According to RPBE+D3, a (112̄0) slab of R8 Sn (7.0 Å thick hydrogen-passivated film) has a VBM depth below vacuum of 4.52 eV. At the DFT-PBE level, the (001) surface of monoclinic ZrO2 in P21/c (7.8 Å film) shows a VBM depth below vacuum of 7.09 eV. According to rev-vdW-DF2, a thin film exposing the (001) face of rubidium calcium hydride Rb₂CaH₄ (thickness: approx. 15 Å) has a VBM depth below vacuum of 4.20 eV. According to DFT (LDA), a (112̄0) slab of wurtzite GaSb (t_film = 6.4 Å) has a VBM depth below vacuum of 5.11 eV. Experimentally, GaSb (F-43m) has an ionisation energy of 4.76 eV. According to DFT (r2SCAN), the (11-20) surface of CuPt-ordered Ga2PAs in R3m (8.0 Å film) has a VBM depth below vacuum of 5.27 eV. According to r2SCAN+D3(BJ), an atomically thin sheet of Bi₂Sb₄Se₆Te₃ in C2/m (1L) has a VBM depth below vacuum of 5.70 eV. According to HSE06@PBE, the (101) surface of Hf2N2O in I4/mmm (11.2 Å film) has a VBM depth below vacuum of 5.75 eV. According to DFT-PBE, a (112̄0) slab of AsIn₃NSb in P3m1 (t_film = 6.3 Å) has a VBM depth below vacuum of 4.77 eV. According to DFT-PBE, an atomically thin sheet of bismuth iodide BiI₃ has a VBM depth below vacuum of 6.60 eV. At the DFT-PBEsol level, the (11-20) surface of PbSb2O6 in P-31m (10.8 Å film) shows a VBM depth below vacuum of 7.25 eV. According to DFT-PBE, a (112̄0) slab of ordered Na₀.₅Li₀.₅Cl in R3̄m (t_film = 11.3 Å) has a VBM depth below vacuum of 6.45 eV. According to DFT-PBE, an atomically thin sheet of MoSeTe (remark: doubtful) has a VBM depth below vacuum of 5.47 eV. According to PW91, a (112̄0) slab of CuPt-ordered In₀.₅Al₀.₅P (t_film = 6.0 Å) has a VBM depth below vacuum of 5.37 eV. According to HSE06@PBE, an atomically thin sheet of 3R-MoSe₂ in R3m (4 layers thick) (remark: doubtful) has a VBM depth below vacuum of 5.11 eV. At the DFT (LDA) level, a (001) slab of B1 PbTe (t_film = 16.1 Å) shows a VBM depth below vacuum of 4.75 eV. Experimentally, PbTe (Fm-3m) has an ionisation energy of 5 eV (photoemission threshold). According to HSEsol, an atomically thin sheet of chromium chloride CrCl₃ has a VBM depth below vacuum of 8.34 eV.